First-principles data

| crystal | space group | case | theory | remark | relative resistivity change in a transverse magnetic field (orbital effect, averaged over three axes, B times mean free path of 100 T nm) [%] | relative resistivity change in a transverse magnetic field (orbital effect, averaged over three axes, B times mean free path of 1000 T nm) [%] | longitudinal orbital magnetoresistance Δρ/ρ at Bℓ = 100 T nm, averaged over three axes [%] | longitudinal orbital magnetoresistance Δρ/ρ at Bℓ = 1000 T nm, averaged over three axes [%] |
|---|---|---|---|---|---|---|---|---|
| TlSr2CaCu2O7 | P4/mmm | r2SCAN structure | HSE06 + Boltzmann transport with a constant mean free path | not checked against measurements | 0.93 | 39 | 0.63 | 22 |
| tetragonal YIr4B4 | No. 86 | after r2SCAN structural relaxation | HSE06 + Boltzmann transport with a constant mean free path | not checked against measurements | 2.3 | 58 | 1.2 | 32 |
| ThCr2Si2-type BaRh2As2 | - | after r2SCAN structural relaxation | HSE06 + Boltzmann transport with a constant mean free path | not checked against measurements | 0.55 | 25 | 0.29 | 12 |
| hexagonal ordered Mg0.75Hg0.25 | No. 194 | after r2SCAN structural relaxation | PBEsol + Boltzmann transport with a constant mean free path | not checked against measurements | 2.0 | 58 | 0.58 | 12 |
| tetragonal Nb3Si2 | No. 127 | after r2SCAN structural relaxation | HSE06 + Boltzmann transport with a constant mean free path | not checked against measurements | 1.8 | 36 | 0.73 | 11 |
| rhombohedral Li3Ga2 | No. 166 | after r2SCAN structural relaxation | r2SCAN with spin–orbit coupling + Boltzmann transport with a constant mean free path | not checked against measurements | 0.73 | 18 | 0.28 | 13 |
| PdTl2 | I4/mcm | r2SCAN structure | HSE06 + Boltzmann transport with a constant mean free path | not checked against measurements | 2.9 | 87 | 1.4 | 28 |
| WNi4 | I4/m | r2SCAN structure | PBEsol + Boltzmann transport with a constant mean free path | not checked against measurements | 0.96 | 27 | 0.45 | 18 |
| Li2Rh3B2 | Pbam | r2SCAN structure, axes c < a < b | PBEsol + Boltzmann transport with a constant mean free path | not checked against measurements | 1.3 | 34 | 0.33 | 8.2 |
| hexagonal Hf5Sn4 | No. 193 | after r2SCAN structural relaxation | PBEsol + Boltzmann transport with a constant mean free path | not checked against measurements | 4.9 | 91 | 2.2 | 28 |
| triclinic PbPt2O4 | No. 2 | relaxed using the r2SCAN functional, a the shortest axis and c the longest | r2SCAN + Boltzmann transport with a constant mean free path | not checked against measurements | 1.9 | 44 | 0.84 | 20 |
| ZrAl3-type Pd3In | No. 139 | after r2SCAN structural relaxation | LAK + Boltzmann transport with a constant mean free path | not checked against measurements | 2.9 | 69 | 1.7 | 43 |